Calculations on Sn-doped rutile TiO2 (1 Sn replacing Ti in 8 formula units) (fully relaxed) with r2SCAN+rVV10 (remark: not checked against measurements) yield an energy relative to 0.875 rutile TiO2 + 0.125 rutile SnO2 of 38.9 meV per formula unit.

With PBEsol, we obtain for a rutile (001) TiO2/SnO2 SL (period of 7 + 1 cation planes, relaxed to zero stress) (remark: not checked against measurements) an energy relative to 0.875 rutile TiO2 + 0.125 rutile SnO2 of 36.1 meV per formula unit.